Simulation summary

1. orthorhombic HfO₂ (space group Pca2₁), Hf-site Ta, charge -2, spin 1/2, about C1 symmetry, nucleus: O with 2 Hf at 2.03 to 2.10 Å and 1 Ta at 2.08 Å, 2.08 Å from the atom with the most spin: DD-PBE0 on HSE06 geometries (remark: this charge is never the stable one; the electron may be partly the host's own) isotropic hyperfine parameter a for ¹⁷O -1.50 MHz, anisotropic ¹⁷O hyperfine coupling constant b (A∥ = a + 2b) -4.77 MHz, C_Q(¹⁷O) 2.63 MHz, net unpaired spin inside the atomic Voronoi polyhedron 0.044 electrons